Simulation summary

At the DFT (r2SCAN) level, La2ZnIn (space group P4/mmm) shows a V_zz(La) of 2.04 ×10²¹ V/m², a (V_xx − V_yy)/V_zz at the La site of 0.00, a magnitude of the La quadrupole coupling constant of 10.2 MHz, a highest zero-field quadrupole resonance frequency of the La nuclei of 2.18 MHz, a V_zz(Zn) of 2.01 ×10²¹ V/m² and a (V_xx − V_yy)/V_zz at the Zn site of 0.00.